- Ir$_2$Rh in No. 164: PBEsol phonon-limited basal-plane resistivity at 300 K 4.603 μΩ-cm, phonon-limited resistivity along the c axis at 300 K 5.093 μΩ-cm, electron-phonon coupling strength λ 0.366, electron mean free path at 300 K 9.005 nm
- TiMo2Ru in I4/mmm: PET-MAD-S 1.6 (machine-learned potential) (remark: without LO-TO splitting) highest phonon wavenumber at q = 0 (without LO–TO splitting) 280 cm^-1